compound & case & functional & remark & result \\
\hline
Ge(111) surface with each topmost Ge atom bonded to one H atom & etch step (*Ge)GeH2F → *GeF + GeH2(g) (GeH2 leaving), lateral cell size: 1.25 nm² & r2SCAN+rVV10 & the saddle covers only part of the step & Ge-F distance at the transition state (a bond that the reaction forms) 1.95 Å; scissile Ge–F bond length in the transition structure 2.03 Å; TS bond distance of the Ge–Ge bond cleaved in the reaction 2.84 Å \\
(2×1) Si$_{0.5}$Ge$_{0.5}$(100) with one hydrogen atom chemisorbed on each atom of the surface dimers & etch step (*Ge)(*Si)(*SiH)GeF + HF(g) → (*Ge)(*Si)GeF2 + *SiH2 (HF breaking the Ge-Si dimer bond), Ge site, starting neighbours F 1.77 Å, Si 2.40 Å, Si 2.46 Å, Ge 2.44 Å, the 2.46 Å bond breaks, 1.22 nm² surface cell & r2SCAN+rVV10 & one random arrangement of the alloy & Ge-F distance at the transition state (a bond that the reaction forms) 2.17 Å; Si-H distance at the transition state (a bond that the reaction forms) 2.07 Å; scissile F–H bond length in the transition structure 1.01 Å; scissile Ge–Si bond length in the transition structure 3.16 Å; lower bound on the wavenumber of the unstable (imaginary) mode at the TS 229 cm⁻¹ \\